First-principles data

compound	symmetry	system	method	remark	defect formation enthalpy ΔHf [eV]
Y2SSe2	Immm	neutral S-on-Se antisite, 35-atom cell, from the pure elements	DFT (r2SCAN)	-	-0.4
TiVWSi6	P2	neutral Ti vacancy, 36-atom cell, from the pure elements	PET-OMAD-S (machine-learned potential)	-	3.4
rhombohedral calcium aluminum arsenide CaAl2As2	R-3m	neutral As(Al), 65-atom simulation cell, with respect to the elemental phases	DFT (LDA)	doubtful: it includes the strain energy of another functional's geometry	1.7
tetragonal Hf-Zr-Al compound Hf12ZrAl3	P4/mmm	neutral V(Hf) (site 1 of 5), 32-atom simulation cell, with respect to the elemental phases	SevenNet-0 (machine-learned potential)	-	1.8
tetragonal ordered MgIn0.8Ga0.2	P4/mmm	neutral V(In) (site 2 of 2), 40-atom simulation cell, with respect to the elemental phases	DFT-PBEsol	doubtful	1.0
hexagonal ordered Hf0.5Ti0.5As0.5P0.5	P63mc	neutral V(As), 32-atom simulation cell, with respect to the elemental phases	AM05	doubtful: it includes the strain energy of another functional's geometry	3.6
TaWCN	P-6m2	neutral W vacancy (next to 6 C), 32-atom cell, from the pure elements	PET-MAD-S 1.6 (machine-learned potential)	-	5.7
orthorhombic Sr-Pt-Zn compound Sr3Pt4Zn4	Immm	neutral Zn(Pt) (3-fold site), 33-atom simulation cell, with respect to the elemental phases	DFT (r2SCAN)	-	1.1
triclinic ordered PtS0.25Se1.25Te0.5	P1	neutral Pt(Te) (site 1 of 2), 24-atom simulation cell, with respect to the elemental phases	rev-vdW-DF2	doubtful: it includes the strain energy of another functional's geometry	1.1
FeCo3	I4/mmm	neutral Fe vacancy, 32-atom cell, Co-rich	hybrid DFT (HSE06)	doubtful: it includes the strain energy of another functional's geometry	0.1
orthorhombic Mo-Pd compound MoPd5	Cmmm	neutral V(Pd) (site 2 of 3), Mo-rich limit, 36-atom supercell	hybrid DFT (HSE06)	doubtful: it includes the strain energy of another functional's geometry	1.7
orthorhombic magnesium titanium nitride MgTi4N5	Immm	neutral N(i), 50-atom simulation cell, with respect to the elemental phases	PET-OMAD-S (machine-learned potential)	-	4.1
orthorhombic WCl3Br	Immm	neutral Br(i), 30-atom simulation cell, with respect to the elemental phases	HSE06+D3(BJ)	doubtful: it includes the strain energy of another functional's geometry	1.1
Co3NiO8	R-3m	neutral O vacancy (next to 2 Co and 1 Ni), 24-atom cell, from the pure elements	rVV10	-	1.8
tetragonal Sr-Mg-Pd compound SrMg4Pd2	P42/mnm	neutral Mg(Pd), 28-atom simulation cell, with respect to the elemental phases	DFT-PBEsol	-	1.8
rhombohedral Zr4Co7Ge3Si3	R3m	neutral V(Co) (12-fold site), 34-atom simulation cell, with respect to the elemental phases	hybrid DFT (HSE06)	doubtful: it includes the strain energy of another functional's geometry	1.6
In2GaPSb2	I-4m2	neutral Ga vacancy, 30-atom cell, from the pure elements	mBEEF	doubtful: it includes the strain energy of another functional's geometry	2.7
monoclinic strontium gadolinium ruthenium oxide Sr2GdRuO6	P21/c	neutral Sr(Gd), 40-atom simulation cell, with respect to the elemental phases	DFT (r2SCAN)	not the ground state	3.6
trigonal ordered Ga0.875Al0.125Se0.625S0.375	P3m1	neutral S(Se) (site 5 of 5), 48-atom simulation cell, with respect to the elemental phases	PBEsol+D3(BJ)	doubtful: it includes the strain energy of another functional's geometry	-0.4
monoclinic ordered TiTaGe1.5Si2.5	C2	neutral V(Ti) (next to 4 Ge, 6 Si and 4 Ta), 24-atom simulation cell, with respect to the elemental phases	DFT-PBEsol	-	3.6
rhombohedral manganese zinc tungsten oxide MnZn2WO6	R3	neutral F(i), 40-atom simulation cell, with respect to the elemental phases	DFT (r2SCAN)	not the ground state	-1.3
monoclinic CaH2ZnSiO5	Cc	neutral O(i), 40-atom simulation cell, with respect to the elemental phases	DFT (r2SCAN)	-	1.5
tetragonal LaAgOSe	P4/nmm	neutral V(Ag), 32-atom simulation cell, with respect to the elemental phases	r²SCAN+rVV10	-	0.8
trigonal Ga6P5Sb	P3m1	neutral V(Sb), 48-atom simulation cell, with respect to the elemental phases	DFT-PBEsol	doubtful	1.2